First-principles data

wurtzite AlN in P63mc, Ti on Al's site next to Zr on Al's site, charge -1, spin 1/2, about Cs symmetry, nucleus: N with 2 Al at 1.80 Å, 1 Ti at 2.05 Å and 1 Zr at 2.09 Å, 2.09 Å from the atom with the most spin by PBEsol on HSE06 geometries (remark: the ground state is unsure) => isotropic ¹⁴N hyperfine coupling a -1.89 MHz, axial ¹⁴N hyperfine coupling b (A∥ = a + 2b) 1.09 MHz, quadrupole coupling eQVzz/h of ¹⁴N -0.92 MHz, net spin on the atom (in its Voronoi cell) 0.036 electrons